Computed values

Crystal	Space group	Functional	Enthalpy of formation [eV per atom]
LaY2Pd	Pnma, #62	DFT-r2SCAN	-0.46